Simulation summary

gaseous GaMe(OH2), name: aqua(methyl)gallium by ωB97M-V//ωB97X-D3(BJ) (remark: not checked against measurements) → vertical ionization energy 7.30 eV, adiabatic ionization energy 6.98 eV
monoclinic ZrO2 in P21/c, Cu on Zr's site, in its lowest form at each charge by DD-r2SCAN (remark: the supercell may bias an open shell's anisotropy; not checked against measurements) → lowest principal value of the elastic dipole (positive if it expands the crystal) (charge -2, Fermi level at the valence band top) -2.1 eV, middle principal value of the elastic dipole (positive if it expands the crystal) (charge -2, Fermi level at the valence band top) 2.6 eV, highest principal value of the elastic dipole (positive if it expands the crystal) (charge -2, Fermi level at the valence band top) 7.3 eV
I-covered Cu(111) at a coverage of 4.6 I atoms/nm², starting from the clean surface, A = 0.66 nm² per surface cell by r2SCAN+rVV10 → number of broken back bonds in the cell 0.0
gaseous GeFBr3⁺, doublet, cation of: tribromofluorogermane by ωB97X-D3(BJ) → Ge-F distance 1.689 Å, shortest Ge-Br distance (center to ligand) 2.194 Å, longest Ge-Br distance (center to ligand) 2.312 Å, smallest Br-Ge-Br angle 78 degrees, largest Br-Ge-Br angle 119 degrees, smallest Br-Ge-F angle 110 degrees
reaction Al(CH3CH(CH2)CH3)2(dmap)* → Al(CH3CH(CH2)CH3)2* + dmap* on Al-terminated θ-CuAl2(001), dmap: 1-dimethylamino-2-propoxide by rev-vdW-DF2 (remark: the barrier may be too low, as DFT didn't follow the whole path; DFT didn't follow the whole path) → Al-O distance in the transition state (breaking bond) 2.84 Å, magnitude of the transition state's imaginary frequency (rigid slab) 97 cm-1, net Bader charge on the adsorbate in the transition state -0.98 e, zero-point correction to the forward barrier -0.02 eV
parallel bilayer MoSe2 on the sliding pathway with initial state AbA BcB and final state AbA CaC, 4 GPa pressure applied perpendicular to the layers, first letter is the lowest site, anion sites in capitals by r2SCAN+rVV10 (remark: not checked against measurements) → 2D elastic constant C11 of one layer 121.0 N/m, 2D elastic constant C12 of one layer 28.0 N/m
Sr/Zr co-substituted wurtzite GaN with cation-site fractions of 12.5% Sr and 12.5% Zr, σ = 0, single SQS configuration, Ga36Sr6Zr6N48 by DFT (LDA) (remark: the same calculation in r2SCAN+rVV10 missed its lab check) → optical permittivity perpendicular to c 6.53, optical permittivity along c 6.66
near-interfacial V_O defect containing 2 added Cl atoms, a-Al2O3 on a-InGaZnO4, a-InGaZnO4 side of interface 1, d = 0.2 Å by hybrid DFT (HSE06) (remark: one site in one model; a metastable level; this method missed its lab check) → transition level above valence band of amorphous InGaZnO4 (+1/0) 1.06 eV
CaF2 in #225, v(F) center, minimum-energy configuration at every charge state by hybrid DFT (HSE06) (remark: the supercell may bias an open shell's anisotropy; not checked against measurements) → transition level above the valence band top at a hydrostatic volume change of -1.5% (+1/0) 7.642 eV, transition level above the valence band top at a hydrostatic volume change of +1.5% (+1/0) 7.635 eV, transition level above the valence band top at -2% biaxial strain in the (001) plane (+1/0) 7.593 eV, transition level above the valence band top at +2% biaxial strain in the (001) plane (+1/0) 7.526 eV, transition level above the valence band top at -1% strain under uniaxial stress along [110] (+1/0) 7.632 eV, transition level above the valence band top at +1% strain under uniaxial stress along [110] (+1/0) 7.624 eV
bare wurtzite ZnO(10-10), ligand transfer O* + Hhfac → O-H* + hfac*, which hands hfac to a top Zn atom (originally bonded to 3 O), 1.34 nm² cell by RPBE//r2SCAN+rVV10 (remark: not checked against measurements; a higher saddle may lie on the way; a lower path may exist; the saddle covers only a later part of the step; the saddle covers only part of the step; the saddle may be that of another motion) → reverse barrier 0.07 eV
gaseous Ru(cod)(CO)3, name: tricarbonyl(1,5-cyclooctadiene)ruthenium by binary-encounter-Bethe (BEB) theory on Hartree-Fock orbitals with an ωB97M-V threshold (remark: not checked against measurements; Hartree-Fock's electronic state may differ from DFT's) → peak total electron-impact ionization cross section 31.0 Å², electron energy at the peak of the ionization cross section 82 eV
the gas-phase dissociative electron attachment e⁻ + Mo(NtBu)F2 → MoF2 + NtBu⁻ by PBE0-D3(BJ)//ωB97X-D3(BJ) (remark: not checked against measurements) → thermochemical threshold energy at 0 K 4.57 eV
gas-phase reaction ReO3(OEt) → ReO3 + OEt by a collision-limit estimate on CCSD(T)//PBE0-D3(BJ) (remark: not checked against measurements) → log10 of an upper bound on the high-pressure rate constant in s⁻¹ (200 °C) -25.5, log10 of an upper bound on the high-pressure rate constant in s⁻¹ (300 °C) -17.6, log10 of an upper bound on the high-pressure rate constant in s⁻¹ (400 °C) -12.1
O-vacancy defect near the interface between Al2O3 and GaN(0001), 1.1 Å into the amorphous Al2O3 from interface 2, the N face, (000-1), of GaN against Al2O3, total charge +1, reaction: H in the O vacancy → the vacancy + H on a nearby anion by DFT (r2SCAN) (remark: one path at one site in one model; not checked against measurements) → forward barrier 2.19 eV, reverse barrier 0.69 eV, reaction energy (final less initial state) 1.50 eV
polar orthorhombic (Pca21) ZrO2 with Gd on 6.25% of the cation sites and compensating vacancies on 1.56% of the O sites, stress-free, one quasi-random Zr30Gd2O63 cell, lowest unconstrained path found for polarization reversal in 32 formula units by DFT (r2SCAN) (remark: not checked against measurements) → switching barrier 16.0 meV per formula unit
amorphous oxide of In and Zn in the atomic ratio 1:1, In atom (bonded to 6 O at 2.11 to 2.30 Å), pristine structure from quench run 2 by DFT (r2SCAN) (remark: such values missed their lab check, which had only other elements; a learned potential made the glass) → quadrupole coupling C_Q of ¹¹⁵In 173 MHz, field-gradient asymmetry η 0.49